1. V<sub>3</sub>TeBr<sub>4</sub>Cl<sub>3</sub> in P1: r2SCAN+U+rVV10 energy of formation -1.1 eV/atom
2. Ni<sub>5</sub>V<sub>2</sub>O<sub>10</sub>F<sub>2</sub> in P-1: r2SCAN+rVV10 energy of formation -1.8 eV/atom